With HSE06+D3(BJ), we obtain for U2SO3Cl4 [R3m] (remark: doubtful: the cell and its end members may not have kept one structure) an energy of mixing from UO2Cl2 and US2Cl2 in the R-3m structure of 10.57 meV/atom.